transition-state theory on r2SCAN+rVV10 gives (cyclopentadienyl)tris(dimethylamido)hafnium adsorbed on a full inhibitor layer of trimethylamine (bound by NMe3 → C3H8N* + ½ H2; 3.2 per nm²) on bare Ru(0001) (1.57 nm² cell, gas at 10 Pa) (remark: not checked against measurements; with estimated vibrations) a log10 of the equilibrium fractional coverage by the intact molecule at 250 °C, ignoring reactions of -7.7. transition-state theory on optB88-vdW//r2SCAN+rVV10 gives methanesulfonic acid adsorbed on amorphous HfO2 with 6.7 OH per 100 Å² of surface (1.19 nm² cell, gas at 10 Pa) (remark: not checked against measurements; one patch of a glass that a learned potential made) a log10 of the equilibrium fractional coverage by the intact molecule at 250 °C, ignoring reactions of -2.5.